A Zn atom (with a share of the trapped electrons; neighbours O at 1.96, 1.98 and 2.12 Å; nearest metal In at 2.58 Å; 1.74 Å from the defect) at an O vacancy (charge 0; the missing O was bonded to 1 In, 1 Ga and 1 Zn; nearest metals In at 1.5 Å, Zn at 1.7 Å, Ga at 2.7 Å, Zn at 2.9 Å and Zn at 3.5 Å) in amorphous InGaZnO4 of low density (4.75 g/cm³) was studied in HSE06 on r2SCAN geometries (remark: such values missed their lab check; a learned potential made the glass; includes a lasting rearrangement of the glass), where its ⁶⁷Zn NQCC (C_Q) equals 16.9 MHz and its quadrupolar asymmetry parameter η$_Q$ equals 0.71.